formula; symmetry; system; method; remark; result
an isolated pair of neutral C and Ca atoms; -; lowest electronic state found; scalar-relativistic r²SCAN; -; "highest occupied orbital energy (0.8 Å apart) -4.88 eV; highest occupied orbital energy (0.9 Å apart) -4.94 eV; highest occupied orbital energy (1 Å apart) -4.91 eV; highest occupied orbital energy (1.1 Å apart) -4.72 eV; highest occupied orbital energy (1.2 Å apart) -4.38 eV; highest occupied orbital energy (1.3 Å apart) -4.00 eV"
thermal ALD of RuAl on Al-terminated RuAl(100) from Ru(acac)2(CO)2, then Al(CH3)3; -; doses: 10 Pa for 2 s then 100 Pa for 10 s, with 5 s purges, acac: acetylacetonate; a mean-field microkinetic model on r²SCAN+rVV10//rev-vdW-DF2 (worse than guessing on published processes); "this model missed its lab check; the model has no sink for the precursor's carbon, so any that stays limits growth; saturation is unsure, as dense layers rebuild the surface; the cycles deposit an excess of the co-reactant's metal, with solid Al2O3 favoured; the co-reactant alone keeps depositing its own metal"; "net Al growth per cycle (400 °C) 4.5 atoms/nm²; net Ru growth per cycle (400 °C) 0.00 atoms/nm²"
isolated neutral Ge–As diatomic system; -; unrestricted formalism, lowest electronic state obtained; scalar-relativistic r²SCAN; -; "net number of unpaired spins (0.25 Å apart) 1; net number of unpaired spins (0.3 Å apart) 1; net number of unpaired spins (0.35 Å apart) 1; net number of unpaired spins (0.4 Å apart) 1; net number of unpaired spins (0.45 Å apart) 3; net number of unpaired spins (0.5 Å apart) 1"
cubic BAs; -; interstitial O atom, electrically neutral; GGA-PBEsol; "from a small supercell, whose images affect the defect strongly; rough, as an atom is too loosely held to be harmonic"; "on-site force constant of O (softest direction) 1.3 eV/Å²; on-site force constant of O (intermediate direction) 10.4 eV/Å²; on-site force constant of O (stiffest direction) 57.0 eV/Å²"
cyclo-C(CHCH2)CHCHCHCHCH adsorbed on Mo(321); -; -; detailed balance with unit sticking on r²SCAN+rVV10//rev-vdW-DF2; the same calculation in rev-vdW-DF2 missed its lab check on binding energies; "log10 of the desorption rate constant in s⁻¹ (200 °C) -28.3; log10 of the desorption rate constant in s⁻¹ (300 °C) -20.0; log10 of the desorption rate constant in s⁻¹ (400 °C) -14.1"
gas-phase dissociative ionization e⁻ + SiH2(SMe2) → SiH(SMe2)⁺ + H + 2 e⁻; -; -; r²SCAN-D4//ωB97X-D3(BJ); not checked against measurements; thermochemical threshold energy at 0 K 9.59 eV
borophosphosilicate glass (BPSG) with 3 B and 2 P atoms per 14 Si atoms (Si28B6P4O75 cell); -; one H2 molecule, saddle-point configuration, bottleneck ring of one model cell (5 Si, 1 B, 1 P, 7 O), center-to-nearest-atom distance 2.1 Å in the undisturbed glass, minimum contact distance 2.38 Å (H···O); r²SCAN+rVV10; the glass is a bond-switching model; "Bader charge of the molecule 0.01 e; bond length in the molecule 0.741 Å; largest displacement of an atom of the glass 0.48 Å; strain energy of the glass 0.14 eV"
hexagonal La2O3; -; substitutional Al on the La site, charge +1, spin 1/2, about Cs symmetry, nucleus: La with 7 O at 2.35 to 2.77 Å, 4.98 Å from the atom with the most spin, mean of 2 alike; PBEsol on HSE06 geometries; the isotropic part lacks core polarization; "isotropic ¹³⁹La hyperfine coupling a -0.92 MHz; axial ¹³⁹La hyperfine coupling b (A∥ = a + 2b) 2.50 MHz"
reduced-density amorphous InGaZnO4 (ρ = 5.53 g cm⁻³); -; "O atom (bonded to 1 In, 1 Ga and 1 Zn; to 2 Ga and 3 Zn without the defect; 3.44 Å from the defect) at interstitial H (charge -1; as a hydroxyl; nearest metals Ga at 2.4 Å, Zn at 2.5 Å, Zn at 2.5 Å, Zn at 2.9 Å and Ga at 3.1 Å)"; r2SCAN meta-GGA; "such values missed their lab check; a learned potential made the glass; it may ionize in a larger cell; metals trap two of the electrons, and in HSE06 such forms are almost never as stable as charge +1; includes a lasting rearrangement of the glass"; "quadrupole coupling C_Q of ¹⁷O -2.93 MHz; field-gradient asymmetry η 0.60"
interstitial Zn in amorphous Al3O3N; -; averaged over the lowest-energy site in each cell; PBEsol on r²SCAN geometries; "not checked against measurements; a learned potential made the glass"; transition level above valence band (+2/0) 1.98 eV
gas-phase reaction InCl3(NCMe) → InCl3 + MeCN; -; NCMe: acetonitrile; ωB97M(2)//PBE0-D3(BJ); this method missed its lab check; bond dissociation enthalpy at 298 K 89.8 kJ/mol
CuAl2; I4/mcm; interstitial O atom, ground-state configuration, O adjacent to 4 Al, O2 gas as the O reservoir; RPBE on rescaled r²SCAN geometries; not checked against measurements; "solution energy (without zero-point energy) -3.27 eV; solution energy (with zero-point energy from r2SCAN) -3.23 eV"